First-principles data

a-InGaZnO4 at a low density of 5.53 g/cm³, O atom (bonded to 4 Zn at 1.87 to 2.02 Å), defect-free, quenched sample 5; r2SCAN (remark: such values missed their lab check; a learned potential made the glass); NQCC C_Q for ¹⁷O 2.15 MHz; asymmetry parameter η of the electric field gradient tensor 0.35